Simulation summary

## monoclinic CaY4S7 [#8]
r²SCAN results
remark: signs depend on the cell's orientation
electronic contribution to the electro-optic coefficient r13: -0.36 pm/V
electronic contribution to the electro-optic coefficient r33: 0.31 pm/V
electronic contribution to the electro-optic coefficient r53: -0.39 pm/V
electronic contribution to the electro-optic coefficient r23: 0.05 pm/V
electronic contribution to the electro-optic coefficient r51: -0.37 pm/V
electronic contribution to the electro-optic coefficient r11: -0.15 pm/V

## monoclinic Ba3MnSb2O9 [#15]
r²SCAN+U results
1D u_rms(Ba) at 0 K: 0.038 Å
1D u_rms(Mn) at 0 K: 0.041 Å
1D u_rms(Sb) at 0 K: 0.030 Å
1D u_rms(O) at 0 K: 0.063 Å

## orthorhombic La2ScTaO7 [#74]
r²SCAN results
average LO phonon energy: 69 meV

## triclinic KHSeO3 (potassium biselenite) [#2], conduction electrons
r²SCAN + SOC results
thermopower S with 1e+18 carriers/cm³ at 600 K: -708 uV/K
thermopower S with 1e+19 carriers/cm³ at 600 K: -510 uV/K
thermopower S with 1e+20 carriers/cm³ at 600 K: -314 uV/K
thermopower S with 1e+21 carriers/cm³ at 600 K: -135 uV/K

## monoclinic FeAlO(PO4) [#14], evaluated at temperature T = 300 K
r²SCAN+U results
κL,a: 5.9 W/mK
κ_lat (b axis): 6.5 W/mK
lattice thermal conductivity along [001]: 6.3 W/mK

## Tl2TcF6 [P-3m1]
r²SCAN results
upper limit of the phonon spectrum: 601 cm-1
maximum longitudinal phonon frequency at the Gamma point: 601 cm-1
DOS-weighted average phonon frequency ωav: 218 cm-1
Debye temperature from the first moment of the phonon density of states: 418 K
largest phonon band gap: 221 cm-1
E_ZPE: 40.5 meV atom⁻¹

## triclinic Sr2Co(SeO3)3 [#2], evaluated at temperature T = 300 K
r²SCAN+U results
percentage ratio of third-order to harmonic forces under classical thermal sampling: 16
four-phonon share of heat-carrying phonon scattering in per cent: 14
off-diagonal contribution to lattice thermal conductivity in percent: 27

## rhombohedral AlCr2VO6 [#146], evaluated at temperature T = 300 K
r²SCAN+U results
κL,a: 25 W/mK
κ_lat (b axis): 25 W/mK
lattice thermal conductivity along [001]: 28 W/mK